- perovskite CaTiO3 with 7 Zr for Ti in 8 formula units, one quasi-random cell, stress-free, space group P-1, pseudocubic axes a ≤ b ≤ c: PBEsol (remark: the same calculation in r2SCAN+rVV10 missed its lab check) soft-mode frequency along the a axis 50 1/cm, soft-mode frequency ω$_s$ in the b direction 96 1/cm, frequency of the c-polarised soft phonon 93 1/cm, soft-mode fraction of the ionic dielectric constant along a 0.27, fraction of the b-axis ionic permittivity due to the soft mode 0.23, c-axis soft-mode contribution normalized to the c-axis ionic dielectric constant 0.11
- gaseous Ru(CO)2(PF3), name: dicarbonyl(trifluorophosphine)ruthenium: binary-encounter-Bethe (BEB) theory on Hartree-Fock orbitals with an ωB97M-V threshold (remark: not checked against measurements; Hartree-Fock's electronic state may differ from DFT's) total electron impact ionisation cross-section at 8 eV 0.00810 Å², total electron impact ionisation cross-section at 10 eV 0.379 Å², total electron impact ionisation cross-section at 12 eV 1.05 Å², total electron impact ionisation cross-section at 15 eV 2.17 Å², total electron impact ionisation cross-section at 20 eV 4.22 Å², total electron impact ionisation cross-section at 30 eV 8.79 Å²
- CHCCHCHCCH* + O* -> CHCCHCHCC* + OH* on Mo (111): rev-vdW-DF2 (remark: this method missed its lab check) reaction barrier referenced to the separately adsorbed reactants 1.26 eV
- polar o-phase (Pca21) ZrO$_2$ (001) film with 6 layers of metal ions and vacuum on both sides, polar c axis, 4 H$_2$O adsorbed on each surface per 27 Å² cell, surfaces labeled by the as-cut polarization: HSE06 on r2SCAN+rVV10 geometries (remark: not checked against measurements; the film left that phase as it relaxed, and what it became depends on the search; some molecules are loosely bound and turn easily; sensitive to the arrangement of H) electron potential energy in vacuum outside the positive polar surface minus that outside the negative one -1.54 eV
- amorphous SiO$_2$ surface at a coverage of 4.1 OH per nm², surface O atom (bonded to Si; accepting an H bond from N, accepting an H bond from O; 0.2 Å below the adsorbate-free surface's top heavy atom) beside reacted NMe3 (turned into C3H10N (with H from the slab, with no bond to the surface)), 0.69 nm⁻² coverage: r2SCAN on r2SCAN+rVV10 geometries (remark: one small patch, and a learned potential made the glass; the surface is metastable, as it has a lower form; other products may be lower) ground-state partial charge on O from Bader analysis -1.50 e, Q$_{Bader}$ of O (final state, incl. core-hole charge) -0.83 e
- monoclinic (P21/c) Hf0.5Zr0.5O2 with Er on 6.25% of the cation sites and compensating vacancies on 1.56% of the O sites, clamped to the polar phase's (111) plane at 0% biaxial strain, in its own lowest orientation, one quasi-random Hf15Zr15Er2O63 cell: r2SCAN+rVV10 (remark: not checked against measurements; the monoclinic phase is strongly distorted) average low-frequency dielectric constant at constant strain 25.9, out-of-plane static dielectric constant at constant strain, long axis about 55° and twofold axis about 55° off the film normal, the normal lying in its acute angle 24.0, mean high-frequency relative permittivity 4.67, lowest principal clamped static permittivity ε^S 17.3, second-largest principal static permittivity at constant strain 24.1, ε$_{max}$^S (static, largest principal value) 36.4
- the reaction Ni(Me-amd)2(g) + H2(g) → Ni(s) + 2 HMe-amd(g), HMe-amd: N,N'-dimethylacetamidine, Me-amd: N,N'-dimethylacetamidinate: RPBE//rev-vdW-DF2 (remark: this method missed its lab check, putting depositions too far uphill) ΔE$_{rxn}$ (electronic) -1.45 eV, reaction free energy at 200 °C with each gas at 1 bar -1.37 eV, reaction free energy at 300 °C with each gas at 1 bar -1.40 eV, reaction free energy at 400 °C with each gas at 1 bar -1.42 eV
- substitutional nitrogen impurity (N_O) in an amorphous oxide of In and Zn in the atomic ratio 1:5, O site whose first shell was Zn at 1.94, 1.96, 1.96 and 2.03 Å, electron chemical potential at the CBM, atomic chemical potentials set by ½N$_2$ and ½O$_2$: DD-PBE0 (remark: a learned potential made the glass; not checked against measurements, and a related check on crystals missed; a single hole may be bound too weakly; one site in one model) E$_{form}$, charge state 0 4.95 eV
- H$_2$S on pristine rutile-type SnO$_2$(110), coverage 0.78 per nm², reacted: split into SH (on Sn) and H (on O), 1 S-H bond opened: r2SCAN+rVV10 non-local van der Waals contribution to the adsorption energy -0.22 eV
- formation of Si(OH)(NH$_2$)$_2$(ONH$_2$) and SiH$_3$(NH$_2$) from NH$_2$OH and Si(OH)(NH$_2$)$_2$(NHSiH$_3$) in aqueous solution, undissociated solutes at 1 mol L⁻¹ in pure water, no explicit solvent molecules: r2SCAN-D4/SMD//B3LYP-D4 (remark: checked against only a few measurements) ΔG at 25 °C -29.0 kJ mol⁻¹
- O vacancy adjacent to the Si(001)/SiO$_2$ interface in model 2, 5.0 Å into the amorphous SiO2 from interface 1, total charge +1, reaction: Si-H-Si → Si-Si + H on a nearby anion: r2SCAN + harmonic transition-state theory (remark: one path at one site in one model; the products have a lower arrangement; only H's modes are counted; no tunnelling; not checked against measurements) H/D KIE for the reverse step at 125 °C 4.4, H/D KIE for the reverse step at 400 °C 2.6
- α-Al$_2$O$_3$ (No. 167), pair made of O-site C and a vacant O site, charge 0, C1 symmetry, local vibrational mode: the 2nd highest of 2, mainly a stretch of Al-C: RPBE at r2SCAN's lattice (remark: its lab check passed, but had no case like this; may lie within the host's longitudinal optical band) harmonic wavenumber ν̃ 886 1/cm